Calculated properties

r2SCAN run on ScNb₄C₅ [I4/mmm] finished: density = 6.94 g/cm^3, cohesive energy Ec = 7.46 eV/atom, density of states at the Fermi level = 0.308 per eV per atom
r2SCAN run on MgHf₂S₄ [C2/m] finished: average volume per atom = 19.7 Å^3/atom
r2SCAN run on NaNbMoO6 [P21] finished: formation energy per atom = -2.43 eV/atom
PBEsol run on Sc2GaO3(BO3) [P21/m] finished: computed smallest valence-to-conduction band separation at the same k-point = 4.18 eV
LDA run on Cs2SeI4 [I4/mmm] finished: density = 4.56 g/cm^3, density of states at the Fermi level = 0.12 per eV per atom
HSE06 run on BiRhS [P2₁3] finished: computed band gap = 0.95 eV
r2SCAN run on alpha-Ca₃Al₂N₄ finished: computed band gap = 2.85 eV
r2SCAN run on K₂B₂TeO₆ [R3̄m] finished: magnetization M = 0.00 μ_B/atom
r2SCAN run on Rb2NaBN2 [I4/mmm] finished: density = 3.00 g/cm^3, decomposition energy ΔEd (compound minus competing phases) = 162 meV atom⁻¹, cohesive energy Ec = 3.47 eV/atom
PBEsol run on Li₂CaF₄ [I4/mmm], compare: mixture finished: PBEsol equilibrium volume = 10.44 Å^3/atom, PBEsol formation energy = -3.357 eV/atom
the Bethe-Salpeter equation for an X-ray absorption spectrum (on r2SCAN's bands) run on Be(OH)2 [P212121] finished: BSE absorption cross-section at the first Be K-edge peak = 8.300 Mb
r2SCAN+rVV10 run on KSr2Cl5 [I4/mcm] finished: frequency of the highest optical mode at q = 0 neglecting LO–TO splitting = 235 cm⁻¹, position of the strongest Raman peak = 186 cm⁻¹, scattering efficiency S of the strongest band at Raman shifts above 50 cm⁻¹ = 24.0 10⁻⁹ per cm and steradian, total Raman efficiency S_tot for shifts above 50 cm⁻¹ without LO lines = 49.4 10⁻⁹ per cm and steradian, Raman peak area ratio A_strongest/A_total for non-LO modes above 50 cm⁻¹ = 49 %
r2SCAN run on Ba₃ZnNb₂O₉ (barium zinc niobate) [P3̄m1] finished: effective hole mass mh* along the direction of largest mass = 1.84 m_e, energy separation between the highest and second-highest valence bands at the VBM k-point = 0.00 eV, minimum interband spacing to the next-higher band over near-edge electron states = 0.11 eV, minimum VB1–VB2 splitting over states near the VBM = 0.00 eV
G0W0 with spin-orbit coupling run on CaCd₂TeO₆ [P2₁/c] finished: computed band gap = 3.86 eV
HSE06 run on Sn₂GeBr₆ [C2/m] finished: computed smallest valence-to-conduction band separation at the same k-point = 2.83 eV
a learned potential, quasi-harmonic to first order, on a structure that the potential relaxed and DFT didn't run on CaBe2Ge2-type NdNi₂As₂ finished: αc (300 K, MLIP) = 4.3 ppm/°C